| compound | symmetry | system | theory | remark | result | experiment |
|---|---|---|---|---|---|---|
| SnSi$_2$ | P3m1, #156 | - | r²SCAN+rVV10 | - | formation enthalpy 0.16 eV atom⁻¹ | - |
| gallium(III) nitride (GaN) | - | (10$\bar{1}$0) face, 8.3 Å thick layer | r²SCAN+D4 | - | E$_{vac}$ − E$_{VBM}$ 5.85 eV | GaN (P63mc): ionisation energy 7.5 eV (p-type; sum of electron affinity and band gap) |
| NbWMo | Fmm2, #42 | (010) face, 4.5 Å thick layer | LDA | - | average nearest-neighbor distance 2.581 Å; slab thickness between the outermost nuclei 2.320 Å; closest atom–atom distance 2.517 Å | - |
| W$_4$SeTe$_7$ | P3m1, #156 | Fe$_{W}$ defect (site 2 of 4), on 1 of 12 sublattice sites | rev-vdW-DF2 | - | substitution energy E$_{sub}$ 1.40 eV | - |
| Ca$_8$Bi$_4$SO | Cmmm, #65 | - | revTPSS | - | effective mass of electrons 0.23 m₀ | - |
| NaAgLi$_2$H$_8$N$_4$ | C2, #5 | - | PBE | doubtful: it includes the strain energy of another functional's geometry | ΔH$_{mix}$ relative to NaLiH$_4$N$_2$ (Fdd2) and AgLiH$_4$N$_2$ (Fdd2) 2.759 meV/atom | - |
| R-Nb2O5 | C2/m | (110) surface, 3.7 Å film | r2SCAN | - | E$_{vac}$ − E$_{VBM}$ 7.08 eV | Nb2O5 (phase not stated): ionisation energy 7.79 eV |
| NbAl$_{12}$ | Im$\bar{3}$, #204 | neutral V$_{Al}$ defect, 26-atom supercell | optB88-vdW | - | average DOS within approximately ±0.4 eV of the Fermi level 0.483 states/eV per atom | - |
| NbVCO | R3m, #160 | (11$\bar{2}$0) face, 9.1 Å thick layer | r²SCAN+rVV10 | doubtful: it includes the strain energy of another functional's geometry | surface energy γ 2.68 J/m2 | - |
| SnSi$_3$C$_4$ | P3m1, #156 | Al$_{Sn}$ defect, on 1 of 4 sublattice sites | PBEsol | - | calculated largest eigenvalue gap in the neighborhood of the Fermi level 1.131 eV; calculated energy of the lowest unoccupied state relative to the highest occupied state 0.000 eV | - |
| disodium sulfide (Na$_2$S) | Fm$\bar{3}$m, #225 | (110) face, 20.3 Å thick layer | PBEsol | - | calculated E$_{gap}$ 2.38 eV | - |
| PtSe2 | - | sheet | PBEsol | - | lattice constant a 3.700 Å; average nearest-neighbor distance 2.499 Å; thickness between the outermost atoms 2.593 Å; mean Pt–neighbor distance (6 nearest neighbors) 2.499 Å | - |
| LaGeSn | I$\bar{4}$m2, #119 | (100) face, 8.7 Å thick layer | r2SCAN | - | average DOS within approximately ±0.2 eV of the Fermi level 0.318 states/eV per atom | - |
| Al2GeSiO7 | Cm | (010) surface, 7.8 Å film | PBEsol | - | average nearest-neighbor distance 1.722 Å; slab thickness between the outermost nuclei 6.897 Å; closest atom–atom distance 1.600 Å | - |
| TaNbBi2 | Imm2 | (010) surface, 5.8 Å film | HSE06 | doubtful: the step to a band edge, which was taken from another method's bands, may not hold here | work function φ 4.13 eV | - |
| MoVS4 | P-6m2 | W substituting for Mo, 1 in 4 | PBE+D3(BJ) | - | lattice constant a 3.144 Å; cell parameter along the c axis 11.82 Å; ⟨d⟩ from the doped site to its 6 NNs 2.398 Å; ΔV/V (per-atom volumes) 0.080 % | - |
| Ca$_3$Ag$_2$AuPSb$_2$ | Pm, #6 | - | PET-OMat-S (machine-learned potential) | - | incompressibility 55 GPa | - |
| SrPd2As2 | P4/mmm | In substituting for Pd, 12.5% In | r2SCAN | - | lattice constant a 4.234 Å; cell parameter along the c axis 5.905 Å; ⟨d⟩ from the doped site to its 4 NNs 2.743 Å; ΔV/V (per-atom volumes) 4.480 % | - |
| Ga$_4$AlP$_5$ | Imm2, #44 | - | PBE | - | atomic volume 20.8 Å³ per atom | - |
| GaAlS$_3$ | C2/m, #12 | (100) face, 22.7 Å thick layer | revPBE | - | EA 5.14 eV | - |
| InCu$_3$O$_2$ | R$\bar{3}$m, #166 | (0001) face, 9.7 Å thick layer | PBEsol | - | surface energy γ 0.18 J/m2 | - |
| Na4Mg2Se3S | Fmm2 | - | PBEsol+D3(BJ) | - | ΔH$_{mix}$ relative to Na$_2$MgSe$_2$ (P$\bar{4}$m2) and Na$_2$MgS$_2$ (P$\bar{4}$m2) 0.603 meV/atom | - |
| orthorhombic TiNiSi | - | (001) face, 3.5 Å thick layer | PBE | - | average nearest-neighbor distance 2.341 Å; slab thickness between the outermost nuclei 2.114 Å; closest atom–atom distance 2.226 Å | - |
| NiRhAs2Se6 | C2 | - | r²SCAN+rVV10 | doubtful: it includes the strain energy of another functional's geometry | ΔH$_{mix}$ relative to NiAsSe$_3$ (C2/m) and RhAsSe$_3$ (C2/m) 14.80 meV/atom | - |